Compound	System	Theory	Remark	Result
slab model of the tetragonal HfO$_{2}$ (001) surface (P42/nmc, free-standing, 6 cation layers)	top and bottom surfaces each with 1 H$_{2}$O added per 25 Å², Miller indices of the 3.6 × 3.6 × 5.2 Å cell	PBEsol on r2SCAN+rVV10 geometries	not checked against measurements; the film left that phase as it relaxed, and what it became depends on the search	slab energy in excess of the bulk crystal and free H$_{2}$O at 0 K, divided by the total area of both surfaces 0.091 J m-2; E$_{rel}$ w.r.t. monoclinic P21/c bulk and H$_{2}$O(g) at 0 K 158.9 meV per cation
free-standing (100) slab of nonpolar orthorhombic (Pbcn) ZrO$_{2}$ with 6 cation layers	lattice allowed to relax in the film plane, areas evaluated as cut, nothing adsorbed, axes of the 5.0 × 5.6 × 5.2 Å cell	HSE06 on r2SCAN+rVV10 geometries	not checked against measurements; the Pbcn crystal isn't quite a minimum; the film left that phase as it relaxed, and what it became depends on the search	slab energy in excess of the bulk crystal divided by the total area of both surfaces 1.498 J m-2; energy above the bulk monoclinic (P21/c) polymorph 565.7 meV per cation; magnitude of the vacuum-level step across the film 0.25 eV
Pca2_1 Hf$_{0.5}$Zr$_{0.5}$O$_{2}$ (101) slab in vacuum (8 cation layers)	P ∥ c, alt. Hf/Zr planes, O swapped for NH on both sides, 1 per side per 37 Å²	r2SCAN on r2SCAN+rVV10 geometries	not checked against measurements; includes the effect of the field from its faces' net charge	slab excess energy over the bulk crystal and isolated NH$_{3}$ and H$_{2}$O at 0 K, divided by the combined area of both faces 2.393 J m-2; energy above the monoclinic bulk (space group P21/c), with NH$_{3}$ and H$_{2}$O referenced to the free molecules at 0 K 741.7 meV per cation; formation energy per NH replacing one O of the pristine slab, using NH$_{3}$ and producing H$_{2}$O (negative if favorable) 1.015 eV
free-standing wurtzite (P6_3mc) AlN(0001) slab with 5 cation layers	bare, faces named by its polarization as cut	HSE06 on r2SCAN+rVV10 geometries	not checked against measurements; the film left that phase as it relaxed, and what it became depends on the search	slab energy in excess of the bulk crystal divided by the total area of both surfaces 2.619 J m-2; energy difference ΔE relative to the bulk P63mc wurtzite polymorph 544.7 meV per cation; vacuum level (VL) offset of the +P face with respect to the −P face -0.05 eV